Task: estimate the HSE06-D3(BJ)//r²SCAN+rVV10 result for the reaction SiH3CH3(g) + H* → SiH2CH3* + H2(g) (exchange with a surface group; the two bonds swap partners) at a surface Si atom on hydrogen-covered Si(001) with a (2×1) reconstruction (2.36 nm² surface cell) (remark: not checked against measurements).
Answer: energy change on reactant adsorption (adsorbed minus separated) -0.34 eV, reaction energy from separated reactants to separated products -0.31 eV, ΔE_rxn from separated reactants to products still adsorbed on the surface -0.38 eV and desorption energy of the gas-phase product 0.07 eV

Q: What does rev-vdW-DF2//r²SCAN+rVV10 give for the reaction O-H* + SiMe3(NMe2) → O-SiMe3* + HNMe2 (first ligand exchange) on OH-terminated α-cristobalite SiO2(101), 4.9 single SiOH/nm² (surface cell area 1.63 nm²) (remark: not checked against measurements)?
A: The energy of adsorption before reaction, with negative values for bound states is -0.97 eV, the reaction energy from separated reactants to separated products is -0.89 eV, the reaction energy to the adsorbed product state, referenced to the separated reactants, before desorption is -1.67 eV and the desorption energy of the gaseous product is 0.78 eV.